[transition-state theory on r²SCAN+rVV10] amorphous Si₃N₄ with 4.3 NH₂ and 4.3 NH per 100 Å² of surface, HfCl4 adsorbed on a full inhibitor layer of dichlorodimethylsilane (bound by SiMe2Cl2 + H* → SiC2H6Cl* + HCl; 2.6 per nm²), less one molecule per cell,, 1.16 nm² supercell, gas pressure 10 Pa (remark: not checked against measurements; one patch of a glass that a learned potential made; the slab has a lower form; with estimated vibrations): log10 θ_mol,eq (fractional, non-reactive) at 250 °C = 0.0
[transition-state theory on HSE06-D3(BJ)//r²SCAN+rVV10] amorphous Al₂O₃ surface bearing 7.2 OH groups per nm², reaction [C4H9O3P]H* + MoOCl4 → [C4H9O3P]MoOCl3* + HCl at a full inhibitor layer of butylphosphonic acid (bound by BuPO3H2 + OH* → PC4H10O3* + H2O; 5.4 per nm²), 1.11 nm² supercell, gas pressure 10 Pa (remark: not checked against measurements; a chelated product may be lower; from a constrained structure, not a true saddle; one patch of a glass that a learned potential made; other bonds change too; the reference layer relaxed to a lower form; the slab has a lower form; the true top may be higher; with estimated vibrations): log10 of net reaction events per site per second at 250 °C, disregarding competing reactions = -10.3, log10 of net reaction events per site per second at 400 °C, disregarding competing reactions = -8.1, log10 of net reaction events per site per second at 550 °C, disregarding competing reactions = -6.7
[r²SCAN on r²SCAN+rVV10 geometries] amorphous SiO2, reaction Si-O + HBr → Si-Br + H-O of one molecule with one Si-O bond, at one 1.64 Å bond picked for a low transition state, with the attacked Si bonded to 4 O, and the leaving O to 2 Si at an angle of 128° to the bond (remark: barely checked against measurements; a learned potential made the glass; probably about 0.2 eV too low, to judge by coupled cluster on molecules): transition-state energy relative to the gas-phase molecule and pristine glass = 0.88 eV, transition-state energy above the molecule's lowest state beside the bond = 0.89 eV
[DD-PBE0] N on O's site in amorphous InGaZnO4 of low density (4.75 g/cm³), at an O site originally bonded to Ga at 1.82 Å, In at 2.07 Å, In at 2.17 Å, Fermi level at the conduction band minimum, against ½N2 and ½O2 (remark: a learned potential made the glass; not checked against measurements, and a related check on crystals missed; one site in one model): E_f (q = +1) = 7.17 eV, E_f (q = -1) = 3.75 eV